Calculated properties

amorphous HfO2 with 6.7 OH per nm², bis(ethylcyclopentadienyl)ruthenium adsorbed on a full inhibitor layer of bis(dimethylamino)dimethylsilane (bound by SiMe2(NMe2)2 + H* → SiC4H12N* + C2H7N; 1.7 per nm²), 1.19 nm² cell / r²SCAN+rVV10 (remark: one patch of a glass that a learned potential made) / shortest distance from the molecule's H to the surface's Hf: 3.22 Å / h(Ru) of the precursor above the uppermost heavy atom of the unperturbed layer: 0.8 Å / net Bader charge on the adsorbed molecule: 0.01 e